With DFT-r2SCAN, we obtain for a (100) slab of VHfTaC3 (I4mm) (6.3 Å film) a WF of 4.0 eV.
With DFT-r2SCAN, we obtain for a (10-10) slab of WTi2O6 (P-31m) (4.3 Å film) a WF of 3.1 eV.
Calculations on a (010) slab of Ba2Au2Sn (Immm) (12.8 Å film) with DFT-PBEsol yield a WF of 3.4 eV.
With DFT (LDA), we obtain for a (11-20) slab of PtNi3 (R-3m) (6.5 Å film) a WF of 4.7 eV.
With DFT-r2SCAN, we obtain for the (101) surface of Zr2Ta2Rh (I4/mmm) (6.5 Å film) a WF of 3.0 eV.
With DFT-r2SCAN, we obtain for a (101) slab of Ca2Ag (I4/mcm) (12.2 Å film) a WF of 2.8 eV.
With DFT-PBEsol, we obtain for a (110) slab of Y4PtIn3 (P4/mmm) (12.5 Å film) a WF of 3.6 eV.
Calculations on a (101) slab of La4RhPd (P4/mcc) (7.1 Å film) with HSEsol yield a WF of 2.8 eV.